1. hydroxylated monoclinic HfO2(-111), with 2.3 terminal OH and 2.3 bridging OH per nm², reaction O-Hf(C5H5)(NMe2)2* + O3 → O-Hf(C5H5)(NMe2)(NMeCH2-OOOH)* (oxidant's insertion; following O-H* + HfCp(NMe2)3 → O-Hf(C5H5)(NMe2)2* + HNMe2; the grafted Hf is bonded to two O of the surface), 1.31 nm² cell: transition-state theory on rev-vdW-DF2//r2SCAN+rVV10 (remark: not checked against measurements; a barrierless path may exist; a higher saddle may lie on the way; its electronic state is in doubt; one determinant describes ozone poorly) log10(rate/s⁻¹) per free site from the gas at 1 Torr, 200 °C 3.8, log10(rate/s⁻¹) per free site from the gas at 1 Torr, 300 °C 3.6, log10(rate/s⁻¹) per free site from the gas at 1 Torr, 400 °C 3.5